{"compound": "reaction Ru(Me-amd)2(CO)2* → Ru(Me-amd)(CO)2* + Me-amd* on Ru(10-15) precovered with 5.9 CH3 per nm²", "system": "1.69 nm² cell, Me-amd: N,N'-dimethylacetamidinate", "method": "optB88-vdW//rev-vdW-DF2", "remark": "the same calculation in rev-vdW-DF2 missed its lab check on clean surfaces' barriers; the layer rearranges into a higher form than its reference, and a lower one may exist; the search may have missed a lower arrangement of the layer", "energy barrier for the surface reaction from the adsorbed initial state [eV]": 0.13, "transition-state energy referenced to the vapor-phase reactant [eV]": -1.97, "ΔE_a,app (covered − clean), with gas-phase reference states [eV]": 3.50}
{"compound": "surface reaction CFO_ads → CO_ads + F_ads on single-crystal Rh(100)", "method": "r²SCAN+rVV10//rev-vdW-DF2", "remark": "the same calculation in rev-vdW-DF2 missed its lab check; the saddle is mainly another motion than the bond's breaking", "energy barrier for the surface reaction from the adsorbed initial state [eV]": 0.64}